Simulation summary

Q: What does r2SCAN+U give for Lu7GaW8O32 (C2) (remark: the magnetic order is undecided)?
A: The maximum magnetic moment on an individual atom is 0.41 μ_B, the saturation magnetization is 0.08 T and the E(lowest non-FM order) − E(FM) is -5 meV per magnetic atom.

Task: estimate the OFR2 result for Fe<sub>5</sub>Co<sub>2</sub> (R-3m, #166).
Answer: maximum magnetic moment on an individual atom 2.78 μ_B, saturation magnetization 2.44 T, modulus of the electron spin polarization P(E<sub>F</sub>) 15 % and E(lowest non-FM order) − E(FM) 136 meV per magnetic atom

Q: What does r²SCAN give for MnGa<sub>7</sub>(BF<sub>4</sub>)<sub>8</sub> (P1, #1) (remark: the magnetic order is undecided)?
A: The maximum magnetic moment on an individual atom is 4.34 μ_B, the saturation magnetization is 0.10 T and the E(lowest non-FM order) − E(FM) is 0.0 meV per magnetic atom.

Task: estimate the r²SCAN result for GdCd<sub>2</sub>Sn (P4/mmm, #123).
Answer: maximum magnetic moment on an individual atom 7.21 μ_B, saturation magnetization 0.00 T, modulus of the electron spin polarization P(E<sub>F</sub>) 0.00 % and E(lowest non-FM order) − E(FM) -29 meV per magnetic atom

Task: estimate the r²SCAN result for CeMgCu<sub>2</sub> (P6<sub>3</sub>/mmc, #194) (remark: the magnetic order is undecided).
Answer: maximum magnetic moment on an individual atom 0.87 μ_B, saturation magnetization 0.00 T, modulus of the electron spin polarization P(E<sub>F</sub>) 0.00 % and E(lowest non-FM order) − E(FM) -1 meV per magnetic atom

Q: What does r²SCAN give for CeAu₄Zn₂ (I4/mmm) (remark: the magnetic order is undecided)?
A: The maximum magnetic moment on an individual atom is 0.94 μ_B, the saturation magnetization is 0.00 T, the modulus of the electron spin polarization P(E<sub>F</sub>) is 0.00 % and the E(lowest non-FM order) − E(FM) is -1 meV per magnetic atom.

Q: What does r2SCAN+U+rVV10 give for AlCrO3 (P21/m)?
A: The maximum magnetic moment on an individual atom is 2.43 μ_B, the saturation magnetization is 0.00 T and the E(lowest non-FM order) − E(FM) is -7 meV per magnetic atom.

Task: estimate the r²SCAN result for Hf4NiGa (P4/mcc) (remark: the magnetic order is undecided).
Answer: maximum magnetic moment on an individual atom 0.06 μ_B, saturation magnetization 0.05 T, modulus of the electron spin polarization P(E<sub>F</sub>) 2 % and E(lowest non-FM order) − E(FM) 2 meV per magnetic atom